DFT results

[r²SCAN] monoclinic Si2GeN4 (No. 11): enthalpy of mixing ΔH_mix from the P63/m end members Ge3N4 and Si3N4 = 7.978 meV atom⁻¹
[r²SCAN] monoclinic SiGe2N4 (No. 11): enthalpy of mixing ΔH_mix from the P63/m end members Ge3N4 and Si3N4 = 8.331 meV atom⁻¹
[HSE] monoclinic Si3Ge3N8 (No. 6) (remark: doubtful: it includes the strain energy of another functional's geometry): enthalpy of mixing ΔH_mix from the P63/m end members Ge3N4 and Si3N4 = 14.66 meV atom⁻¹